Task: estimate the rev-vdW-DF2 result for H atom adsorbed on Mo(110) at a H precoverage of 11.4 nm⁻² (1.75 nm² of surface per periodic cell) (remark: this method missed its lab check on clean surfaces; the clean surface's cell may differ in width).
Answer: change in adsorption energy relative to the clean surface (positive = weaker binding) -0.02 eV

Task: estimate the rev-vdW-DF2 result for SiH4 adsorbed on Si-terminated C54-TiSi2(111) precovered with 4.4 CH3CH(CH3)O per nm² (1.36 nm² cell) (remark: this method missed its lab check on clean surfaces; the surface itself rearranges; the layer rearranges into a lower form than its reference; an adsorbed state may be short-lived; it may split as it lands; a pose with a barely broken bond is lower; the search may have missed a lower arrangement of the layer).
Answer: change in adsorption energy relative to the clean surface (positive = weaker binding) 0.04 eV